Computed values

| Formula | Symmetry | Functional | Energy of formation [eV per atom] |
|---|---|---|---|
| SnMgSeTe | P3m1, No. 156 | GGA-PBE | -0.59 |